With rVV10, we obtain for selenium (Se) (C2/m, no. 12) (external pressure of 4 GPa) a density ρ of 5.600 g/cm^3, an average nearest-neighbor distance ⟨d$_{NN}$⟩ of 2.647 Å, a minimum first-shell coordination distance d$_{min}$ of Se of 2.647 Å, a largest Se–ligand distance in the first coordination shell of 2.647 Å and a ΔV/V$_{0}$ of -19.04 %. When Se (hexagonal, P3121) at ambient pressure is measured, the density is 4.8 g/cm³ (300 K). Calculations on MgLaAg$_{2}$Zn$_{2}$ (P$\bar{3}$m1, no. 164) with r2SCAN yield a density ρ of 6.744 g/cm^3, an average nearest-neighbor distance ⟨d$_{NN}$⟩ of 2.791 Å, a cell length a of 4.533 Å, a cell length c of 7.054 Å and an average nearest-neighbor distance at the 10-coordinate Ag site of 2.973 Å. Calculations on LaLuTa$_{2}$O$_{8}$ (C2, no. 5) with r2SCAN yield a density ρ of 8.681 g/cm^3, an average nearest-neighbor distance ⟨d$_{NN}$⟩ of 1.969 Å, a cell length a of 7.078 Å, a b-axis length of 11.14 Å, a cell length c of 5.095 Å and a lattice parameter β (conventional cell) of 130.0 degrees. Calculations on MgCrBr$_{6}$ (R$\bar{3}$, no. 148) with PBEsol yield a density ρ of 4.645 g/cm^3, an average nearest-neighbor distance ⟨d$_{NN}$⟩ of 2.478 Å, a cell length a of 6.364 Å, a cell length c of 17.00 Å and an average nearest-neighbor distance at the 2-coordinate Br site of 2.560 Å. Calculations on Au$_{2}$ZnCl$_{4}$ (I$\bar{4}$, no. 82) with r2SCAN yield a density ρ of 5.761 g/cm^3, an average nearest-neighbor distance ⟨d$_{NN}$⟩ of 2.364 Å, a cell length a of 5.698 Å, a cell length c of 10.68 Å and a mean interatomic distance between gold and its 4 nearest neighbouring atoms of 2.587 Å. With r2SCAN+D3(BJ), we obtain for TeICl (P1, no. 1) a density ρ of 4.533 g/cm^3, an average nearest-neighbor distance ⟨d$_{NN}$⟩ of 2.656 Å, a cell length a of 4.178 Å, a cell length c of 7.619 Å and an average distance from the Te site to the atoms in its nearest-neighbour shell of 2.733 Å. With r2SCAN, we obtain for monoclinic InGaAl2Sb3As (Cm) a density ρ of 4.882 g/cm^3, an average nearest-neighbor distance ⟨d$_{NN}$⟩ of 2.571 Å, a cell length a of 8.702 Å, a b-axis length of 8.684 Å, a cell length c of 7.485 Å and a lattice parameter β (conventional cell) of 125.3 degrees. Calculations on Mg2HgZnTe3S (Cm) with r2SCAN yield a density ρ of 5.056 g/cm^3, an average nearest-neighbor distance ⟨d$_{NN}$⟩ of 2.539 Å, a cell length a of 8.787 Å, a b-axis length of 8.875 Å, a cell length c of 7.525 Å and a lattice parameter β (conventional cell) of 125.3 degrees. With r2SCAN, we obtain for GePtO4 (I41md) a density ρ of 9.078 g/cm^3, an average nearest-neighbor distance ⟨d$_{NN}$⟩ of 1.894 Å, a cell length a of 6.335 Å, a cell length c of 6.047 Å and an average nearest-neighbor distance at the 6-coordinate Ge site of 1.900 Å. Calculations on SnGe3O8 (R-3) with HSE06 yield a density ρ of 7.044 g/cm^3, an average nearest-neighbor distance ⟨d$_{NN}$⟩ of 1.899 Å, a cell length a of 6.923 Å, a cell length c of 7.916 Å, a mean interatomic distance between tin and its 6 nearest neighbouring atoms of 2.097 Å and a mean interatomic distance between germanium and its 6 nearest neighbouring atoms of 1.913 Å. Calculations on Rb$_{2}$PdH$_{6}$ (Fm$\bar{3}$m, no. 225) (-1.6% [110] uniaxial strain) with r2SCAN yield a density ρ of 3.058 g/cm^3, an average nearest-neighbor distance ⟨d$_{NN}$⟩ of 1.937 Å, a minimum first-shell coordination distance d$_{min}$ of Pd of 1.629 Å, a largest Pd–ligand distance in the first coordination shell of 1.629 Å and an average transverse strain of 0.460 %. Calculations on trigonal MoWTa2P4 (P3m1, #156) with r2SCAN yield a density ρ of 10.55 g/cm^3, an average nearest-neighbor distance ⟨d$_{NN}$⟩ of 2.483 Å, a cell length a of 3.267 Å, a cell length c of 13.03 Å and an average nearest-neighbor distance at the 6-coordinate P site of 2.493 Å. With r2SCAN, we obtain for Ga$_{2}$AlBN$_{4}$ (P$\bar{4}$2m, no. 111) a density ρ of 5.036 g/cm^3, an average nearest-neighbor distance ⟨d$_{NN}$⟩ of 1.747 Å, a cell length a of 4.253 Å, a cell length c of 4.253 Å and an average distance from the N site to the atoms in its nearest-neighbour shell of 1.646 Å. With r2SCAN+D3(BJ), we obtain for In$_{3}$Ga$_{3}$S$_{3}$Te$_{2}$Se (P31m, no. 157) a density ρ of 4.963 g/cm^3, an average nearest-neighbor distance ⟨d$_{NN}$⟩ of 2.544 Å, a cell length a of 6.765 Å, a cell length c of 8.308 Å, a mean interatomic distance between selenium and its 3 nearest neighbouring atoms of 2.590 Å and a mean interatomic distance between tellurium and its 3 nearest neighbouring atoms of 2.769 Å. With r2SCAN, we obtain for SrCuBiF (P4/nmm, no. 129) a density ρ of 7.248 g/cm^3, an average nearest-neighbor distance ⟨d$_{NN}$⟩ of 2.591 Å, a cell length a of 4.071 Å, a cell length c of 10.48 Å and an average nearest-neighbor distance at the 4-coordinate Bi site of 2.706 Å. With PBEsol, we obtain for Ag$_{3}$In$_{3}$Te$_{5}$Se (Cm, no. 8) a density ρ of 7.562 g/cm^3, an average nearest-neighbor distance ⟨d$_{NN}$⟩ of 2.853 Å, a cell length a of 7.204 Å, a b-axis length of 12.53 Å, a cell length c of 7.159 Å and a lattice parameter β (conventional cell) of 109.7 degrees. Calculations on orthorhombic RbK2F3 (Immm) with PBEsol yield a density ρ of 2.928 g/cm^3, an average nearest-neighbor distance ⟨d$_{NN}$⟩ of 2.571 Å, a cell length a of 3.725 Å, a b-axis length of 5.109 Å, a cell length c of 13.15 Å and an average nearest-neighbor distance at the 5-coordinate K site of 2.553 Å. Calculations on vacancy-ordered double perovskite cesium hafnium bromide (Fm$\bar{3}$m, no. 225) with r2SCAN yield a density ρ of 4.646 g/cm^3, an average nearest-neighbor distance ⟨d$_{NN}$⟩ of 2.900 Å, a cell length a of 10.97 Å and an average nearest-neighbor distance at the 6-coordinate Hf site of 2.619 Å. In experiments on it, a = 10.91 Å (K2PtCl6 type). Calculations on YMg2Si2 (C2/m) with PBEsol yield a density ρ of 3.263 g/cm^3, an average nearest-neighbor distance ⟨d$_{NN}$⟩ of 2.634 Å, a cell length a of 5.849 Å, a b-axis length of 5.851 Å, a cell length c of 6.450 Å and a lattice parameter β (conventional cell) of 116.7 degrees. With HSE06, we obtain for KPH2 (Imm2) a density ρ of 1.440 g/cm^3, an average nearest-neighbor distance ⟨d$_{NN}$⟩ of 1.793 Å, a cell length a of 4.365 Å, a b-axis length of 5.399 Å, a cell length c of 7.054 Å and an average nearest-neighbor distance at the 12-coordinate K site of 3.245 Å. Calculations on HfTiMo$_{2}$N$_{4}$ (P2/m, no. 10) with PBEsol yield a density ρ of 9.682 g/cm^3, an average nearest-neighbor distance ⟨d$_{NN}$⟩ of 2.158 Å, a cell length a of 4.963 Å, a b-axis length of 2.904 Å, a cell length c of 5.644 Å and a lattice parameter β (conventional cell) of 90.05 degrees. Calculations on monoclinic PbSiS2Se2 (C2) with r2SCAN yield a density ρ of 4.419 g/cm^3, an average nearest-neighbor distance ⟨d$_{NN}$⟩ of 2.245 Å, a cell length a of 8.362 Å, a b-axis length of 9.689 Å, a cell length c of 5.845 Å and a lattice parameter β (conventional cell) of 133.5 degrees. Calculations on AgAl$_{2}$Se$_{3}$I (Cm, no. 8) with r2SCAN yield a density ρ of 4.502 g/cm^3, an average nearest-neighbor distance ⟨d$_{NN}$⟩ of 2.443 Å, a cell length a of 13.34 Å, a b-axis length of 3.908 Å, a cell length c of 7.528 Å and a lattice parameter β (conventional cell) of 98.87 degrees. With r2SCAN, we obtain for BaCoPtP$_{2}$ (I$\bar{4}$m2, no. 119) a density ρ of 7.654 g/cm^3, an average nearest-neighbor distance ⟨d$_{NN}$⟩ of 2.546 Å, a cell length a of 3.984 Å, a cell length c of 12.39 Å and an average nearest-neighbor distance at the 4-coordinate Pt site of 2.336 Å.